Simulation summary

Task: estimate the r2SCAN result for UPdBaO₆ in P3̄1c, #163.
Answer: electron density of states mass 11 m_e, effective density of conduction states at 300 K 9.4e+20 per cm³, distance to the next conduction band 0.00 eV, hole mass 1.8 m_e, hole density of states mass 2.9 m_e and effective density of valence states at 300 K 1.2e+20 per cm³

Q: What does r2SCAN+rVV10 give for SnBiBS₄ in P2₁, #4?
A: The electron density of states mass is 0.95 m_e, the effective density of conduction states at 300 K is 2.3e+19 per cm³, the distance to the next conduction band is 0.40 eV, the hole mass is 1.3 m_e, the hole density of states mass is 2.2 m_e and the effective density of valence states at 300 K is 8e+19 per cm³.

Task: estimate the r2SCAN result for BaPtCm₂O₅ in P4/mbm, #127.
Answer: electron density of states mass 4.7 m_e, effective density of conduction states at 300 K 2.6e+20 per cm³, distance to the next conduction band of its spin 0.00 eV, hole mass 5.5 m_e, hole density of states mass 15 m_e and effective density of valence states at 300 K 1.4e+21 per cm³

Q: What does r2SCAN+rVV10 give for Cu2CdI4 in P-42m?
A: The electron density of states mass is 0.24 m_e, the effective density of conduction states at 300 K is 3e+18 per cm³, the distance to the next conduction band is 1.35 eV, the hole mass is 1.3 m_e, the hole density of states mass is 3.2 m_e and the effective density of valence states at 300 K is 1.5e+20 per cm³.